{"formula": "(0001) Mg4Zn3 surface", "sg": "P63/m, hexagonal", "case": "4.6 Å film", "xc": "HSE06 hybrid DFT", "remark": "doubtful", "work function [eV]": 3.92}
{"formula": "orthorhombic NiGe", "sg": "Pnma, orthorhombic", "xc": "BEEF-vdW", "remark": "doubtful: it includes the strain energy of another functional's geometry", "formation energy [eV per atom]": -0.24}
{"formula": "Hf3ZrS8", "sg": "R-3m, rhombohedral", "case": "two-dimensional (2D) nanosheet, 2 layers", "xc": "HSE06+D3", "theoretical band gap [eV]": 1.94}
{"formula": "FePt8", "case": "(100) film, about 8 Å thick ({110} on the underlying cubic axes), with Pd for the outermost Pt", "xc": "HSE06 hybrid DFT", "density of states within about 0.2 eV of the Fermi level [states/eV per atom]": 0.447, "spin polarisation near the Fermi level [%]": -7.96, "largest spin moment on one atom [μB]": 3.823}
{"formula": "(100) CaBiO2I surface", "sg": "I4mm, tetragonal", "case": "4.0 Å film", "xc": "DFT (PBEsol)", "electron affinity [eV]": 3.15}
{"formula": "BaMgIn3Ga", "sg": "P3m1, trigonal", "xc": "MACE-MPA-0 (machine-learned potential)", "highest zone-centre vibration of the computed cell [cm⁻¹]": 146.9, "energy of mixing from BaMgGa4 and BaMgIn4 in the P6/mmm structure [meV/atom]": 12.13}
{"formula": "HgSe", "sg": "Cmc21, orthorhombic", "xc": "SOGGA", "bulk modulus [GPa]": 53, "observed": "HgSe (F-43m): bulk modulus 48.3 GPa"}
{"formula": "La6In2Sb", "case": "(10-10) slab, about 8 Å thick (on the ordered crystal's own axes), with Zn for the outermost In", "xc": "vdW-DF3-opt2", "density of states within about 0.2 eV of the Fermi level [states/eV per atom]": 1.623}
{"formula": "FeCoAl2", "sg": "P4/mmm", "case": "Zn substituting for Co, 1 in 8", "xc": "DFT (PBEsol)", "density of states within about 0.4 eV of the Fermi level [states/eV per atom]": 0.851, "spin polarisation near the Fermi level [%]": -14.01, "net spin moment of the cell [μB]": 1.481, "largest spin moment on one atom [μB]": 0.234}
{"formula": "(0001) RuRh3 surface", "sg": "P63/mmc, hexagonal", "case": "6.5 Å film", "xc": "r²SCAN+SOC", "theoretical band gap [eV]": 0.00}
{"formula": "BaCo2N2", "case": "(101) film, about 8 Å thick (on the ordered crystal's own axes), with Zn for the outermost Co", "xc": "DFT (PBEsol)", "density of states within about 0.2 eV of the Fermi level [states/eV per atom]": 0.418, "spin polarisation near the Fermi level [%]": -5.56, "largest spin moment on one atom [μB]": 0.129}
{"formula": "Ca2Cu", "sg": "Pnma, orthorhombic", "xc": "r2SCAN meta-GGA", "density [g/cm³]": 2.599, "mean distance to the nearest neighbour [Å]": 2.828, "lattice constant a [Å]": 6.076, "lattice constant b [Å]": 4.172, "lattice constant c [Å]": 14.49, "mean distance from Cu to its 2 nearest neighbours [Å]": 2.476}
{"formula": "RhPCl2", "sg": "P3m1", "case": "sheet, 1 layer", "xc": "r²SCAN+D3(BJ)", "remark": "doubtful", "ionization potential [eV]": 7.40}
{"formula": "CaCl2", "case": "(101) slab, about 14 Å thick, with Br for the outermost Cl", "xc": "HSE06 hybrid DFT", "ionization potential [eV]": 7.71}
{"formula": "Sc3Pt2Au", "sg": "P4/mmm", "case": "neutral Pt vacancy, 24-atom cell", "xc": "HISS", "remark": "doubtful: the average over energy may be far from the value at the Fermi level itself, and can even change the other way", "density of states within about 0.4 eV of the Fermi level [states/eV per atom]": 0.475}
{"formula": "(110) NpCl4 surface", "sg": "I41/amd, tetragonal", "case": "17.4 Å film", "xc": "r2SCAN meta-GGA", "remark": "doubtful: the cell isn't fully relaxed", "ionization potential [eV]": 7.58}